Calculated properties

Within ωB97M-V//r²SCAN+rVV10, N$_2$H$_4$ adsorbed on hydroxylated α-cristobalite SiO$_2$(101) with 4.9 single Si–OH groups per nm² (adsorbed without dissociation, 0.61/nm²) (remark: the same calculation in r2SCAN+rVV10 missed its lab check) is found to have a ΔE$_{ads}$ (negative means binding) of -0.83 eV. A Zn atom (bonded to 3 O; to 4 O without the defect; 2.99 Å from the defect) at an O vacancy holding one H (charge -1; as H on metal; the missing O was bonded to 2 Ga and 1 Zn; nearest metals Ga at 1.7 Å, Ga at 1.8 Å, Zn at 3.1 Å, Zn at 3.3 Å and In at 3.4 Å) in InGaZnO$_4$ (amorphous, low density, 5.24 g/cm³) was studied in LAK on r²SCAN geometries (remark: such values missed their lab check; a learned potential made the glass; metals trap two of the electrons, and in HSE06 such forms are almost never as stable as charge +1), where its zinc-67 quadrupolar coupling C_Q equals 56.5 MHz. the reaction Ru(chd)(CO)3* → Ru(chd)(CO)2* + CO* on Ru(0001) precovered with 7.5 NH per nm² (1.59 nm² cell, chd: 1,3-cyclohexadiene) was studied in rev-vdW-DF2, where its Ru-C bond length in the transition state (breaking bond) equals 2.51 Å, its ν$_{imag}$ of the transition state (magnitude, slab frozen) equals 67 cm-1, its net atomic Bader charges summed over the adsorbate in the transition state equals -1.37 e and its ZPE difference between transition state and initial state equals 0.00 eV. CH$_4$ adsorbed on H-terminated Si(111), with one H on each top Si atom (adsorbed without dissociation, 0.87/nm²) was studied in RPBE-D3//r²SCAN+rVV10 (remark: not checked against measurements), where its ΔE$_{ads}$ (negative means binding) equals -0.10 eV. Nickel at an interstitial site (Ni$_\text{i}$) in m-hafnium dioxide (charge -1, spin 1/2, about C1 symmetry, nucleus: Hf with 7 O at 2.06 to 2.32 Å and 1 Ni at 2.56 Å, 2.56 Å from the atom with the most spin) was studied in PBEsol on HSE06 geometries (remark: hardly checked against measurements for such a metal; this charge is never the stable one; the orbital term is left out, and may be large; the isotropic part lacks core polarization), where its A$_{iso}$(¹⁷⁷Hf) equals 25.4 MHz and its ¹⁷⁷Hf dipolar HFC A$_{dip}$ (A∥ = A$_{iso}$ + 2A_dip) equals 5.16 MHz. The reaction Si-O + NH3 → Si-NH2 + H-O of one molecule with one Si-O bond in a-SiOₓ (x = 1.75, Si$_{40}$O$_{70}$ model) (lowest located in a site search for this bond type) was studied in rev-vdW-DF2 on r²SCAN+rVV10 geometries (remark: the same calculation in r2SCAN+rVV10 missed its lab check on reaction energies; the glass is a bond-switching model), where its ΔE$_r$ with respect to the isolated gas molecule and the empty glass host (exothermic if < 0) equals -0.08 eV.